Calculated properties

## AuZn5 (P21/m), -2.25% equibiaxial strain in (010), other strain components zero
DFT-r2SCAN results
mean distance to the nearest neighbour: 2.573 Å
shortest distance from Zn to its first shell of neighbours: 2.537 Å
longest distance from Zn to its first shell of neighbours: 2.959 Å

## ScMn6Sn4Ge2 (P6/mmm)
DFT-PBE results
magnetic moment: 0.97 μB per atom

## ordered Hf0.5Ti0.5O2 (P4/nmm), using the HfZrO4 cell parameters
LAK results
remark: doubtful
hole mass (harmonic mean over directions): 0.682 m_e

## K2Al2S3Te (C2)
PET-OMat-S (machine-learned potential) results
formation energy: -1.14 eV per atom

## Sr2AuSn (Amm2)
r²SCAN+SOC results
formation energy: -0.73 eV per atom

## Ge2SeTe (Pmn21), +2.4% biaxial strain in the (010) plane
evGW0@r²SCAN results
theoretical band gap: 1.18 eV

## BaSr2RuSb2O6 (P3m1), +3% equibiaxial strain in (0001), other strain components zero
DFT-PBEsol results
density of states within about 0.4 eV of the Fermi level: 0.406 states/eV per atom
energy relative to the unstrained cell: 18.20 meV/atom
mean in-plane stress, positive in tension: 5.938 GPa

## NbO2 (I41/amd)
r²SCAN+SOC results
theoretical band gap: 0.00 eV
experiment: NbO2 (I41/a): band gap 0.88 eV